Simulation summary

crystal & symmetry & case & method & surface energy per unit area [J m-2] \\
\hline
Ti(NO$_3$)$_4$ & P2$_1$/c, #14 & (100) surface & r2SCAN+rVV10 & 0.15 \\
Zr$_{12}$Au$_4$C$_9$Bi$_6$ & P-3, #147 & (0001) surface & DFT (r2SCAN) & 0.05 \\